formula & system & method & remark & log₁₀ rate constant (s⁻¹) at 200 °C & log₁₀ rate constant (s⁻¹) at 300 °C & log₁₀ rate constant (s⁻¹) at 400 °C \\
\hline
inward diffusion of P at the Si-terminated (021) face of the C49 phase of TiSi$_{2}$ & axes a < c < b, 1.2 P atoms/nm², from its most stable site on the surface to that up to 2.37 Å deep & rev-vdW-DF2 + harmonic transition-state theory & not checked against measurements; the real surface would probably be partly covered by its own adatoms; the saddle leads to a state with a displaced host atom & -26.3 & -19.6 & -14.9 \\
near-surface N out-diffusion in Ru(10$\bar{1}$0) & the most weakly bound atom of an adsorbed layer of 10.1 N atoms/nm² (7 per cell), with the others left on the surface, from its most stable site up to 2.15 Å deep to that on the surface & r2SCAN+rVV10 + harmonic transition-state theory on rescaled rev-vdW-DF2 geometries and vibrations & not checked against measurements; metastable, as a structure with another adatom moved lies lower; the saddle leads to a state with another adatom moved & 9.2 & 9.9 & 10.4 \\